Cu₈AgAu (P2/m, No. 10)
functional: r²SCAN
average DOS within approximately ±0.2 eV of the Fermi level: 0.273 states/eV per atom
GH: 46.27 GPa
VRH Young's modulus: 125.8 GPa
Hill-averaged Poisson ratio: 0.360
longitudinal sound speed in the polycrystalline material: 4.493 km/s
isotropic aggregate VS: 2.102 km/s

FeB-type titanium monoboride, uniaxial ε_[100] = +4.5%, ε⊥ = 0
functional: r²SCAN+rVV10
average DOS within approximately ±0.2 eV of the Fermi level: 0.469 states/eV per atom
strain energy per atom: 27.54 meV/atom
tension-positive uniaxial stress: 17.87 GPa

AgCu (P2₁/m, No. 11)
functional: TM
remark: doubtful: it includes the strain energy of another functional's geometry
E_f: 0.10 eV atom⁻¹

SiH₈ (I4̄m2, No. 119), under 1 GPa pressure
functional: rev-vdW-DF2
frequency of the lowest Γ-point optical mode (negative values denote imaginary frequencies): 94.34 cm^-1

Cs₂YbBrCl₃ (Cmmm, No. 65)
functional: MACE-MPA-0 (machine-learned potential)
V/N: 38.0 Å³/atom

CsZnAs₃O₆ (R3, No. 146)
functional: LDA
theoretical VBM–CBM gap: 2.83 eV

AgMnS₂ (P6₃/mmc, No. 194), at the lattice parameters of AgNiS₂
functional: PBEsol
magnetic moment per atom: 0.51 μB/atom

Ni₇Pd₉ (I4/mmm, No. 139)
functional: r²SCAN
remark: doubtful: a reported test of magnetic order or of stability may not show what is said of it
magnetic moment per atom: 0.04 μB/atom